Simulation summary

## InGaZnO4 quenched into the amorphous state at 3 K ps⁻¹, O atom (bonded to 2 In and 1 Zn at 1.85 to 2.10 Å), quenched sample no. 5, free of defects
LAK on r2SCAN geometries results
remark: such values missed their lab check; a learned potential made the glass
¹⁷O quadrupolar coupling constant C_Q: 3.96 MHz

## non-crystalline Ga-Zn oxide of metal composition Ga:Zn = 1:5, O atom (bonded to 4 Zn; 3.96 Å from the defect) at interstitial H (charge +1; as a hydroxyl; nearest metals Zn at 2.4 Å, Zn at 2.6 Å, Zn at 2.6 Å, Zn at 3.0 Å and Ga at 3.0 Å)
HSE06 on r2SCAN geometries results
remark: such values missed their lab check; a learned potential made the glass
¹⁷O quadrupolar coupling constant C_Q: -1.49 MHz

## non-crystalline In-Zn oxide of metal composition In:Zn = 1:3, O atom (bonded to 1 In and 3 Zn; 2.51 Å from the defect) at an O vacancy holding one H (charge -1; as H on metal; the missing O was bonded to 1 In and 3 Zn; nearest metals In at 1.4 Å, Zn at 1.8 Å, Zn at 2.1 Å, Zn at 2.7 Å and Zn at 3.3 Å)
HSE06 on r2SCAN geometries results
remark: such values missed their lab check; a learned potential made the glass; it may ionize in a larger cell; metals trap two of the electrons, and in HSE06 such forms are almost never as stable as charge +1
¹⁷O quadrupolar coupling constant C_Q: -1.25 MHz

## glassy In2O3, O atom (bonded to 3 In at 2.11 to 2.14 Å), quenched sample no. 1, free of defects
r2SCAN meta-GGA results
remark: such values missed their lab check; a learned potential made the glass
¹⁷O quadrupolar coupling constant C_Q: 4.80 MHz
asymmetry ηQ of the quadrupole coupling tensor: 0.50

## non-crystalline In-Ga oxide of metal composition In:Ga = 1:5, O atom (bonded to 2 In and 2 Ga; 3.37 Å from the defect) at an O vacancy holding one H (charge -1; as H on metal; the missing O was bonded to 3 Ga; nearest metals Ga at 1.6 Å, In at 1.8 Å, Ga at 2.1 Å, Ga at 3.1 Å and Ga at 3.4 Å)
LAK on r2SCAN geometries results
remark: such values missed their lab check; a learned potential made the glass; metals trap two of the electrons, and in HSE06 such forms are almost never as stable as charge +1
¹⁷O quadrupolar coupling constant C_Q: 1.71 MHz

## non-crystalline Ga-Zn oxide of metal composition Ga:Zn = 1:1, O atom (bonded to 3 Ga; 3.57 Å from the defect) at interstitial H (charge +1; as a hydroxyl; nearest metals Ga at 2.3 Å, Zn at 2.3 Å, Ga at 2.4 Å, Ga at 2.6 Å and Zn at 2.8 Å)
LAK on r2SCAN geometries results
remark: such values missed their lab check; a learned potential made the glass
¹⁷O quadrupolar coupling constant C_Q: 5.77 MHz

## In-Ga-Zn oxide (amorphous, 2:3:1 metal atomic ratio), O atom (bonded to 2 In, 1 Ga and 1 Zn at 2.00 to 2.32 Å), quenched sample no. 2, free of defects
LAK on r2SCAN geometries results
remark: such values missed their lab check; a learned potential made the glass
¹⁷O quadrupolar coupling constant C_Q: -2.82 MHz

## In-Ga-Zn oxide (amorphous, 1:1:2 metal atomic ratio), O atom (bonded to 1 In, 1 Ga and 1 Zn; 2.36 Å from the defect) at an O vacancy holding two H (charge 0; as two H on metals; the missing O was bonded to 1 In, 1 Ga and 2 Zn; nearest metals In at 1.9 Å, Zn at 2.4 Å, Zn at 2.4 Å, Ga at 2.7 Å and Zn at 3.4 Å)
LAK on r2SCAN geometries results
remark: such values missed their lab check; a learned potential made the glass; includes a lasting rearrangement of the glass
¹⁷O quadrupolar coupling constant C_Q: 5.07 MHz